Simulation summary

triclinic Te2Se [P1, No. 1] was studied in PBE+D3 (remark: doubtful: it includes the strain energy of another functional's geometry), where its mixing energy relative to Te and Se in the P3121 structure equals -22.51 meV/atom.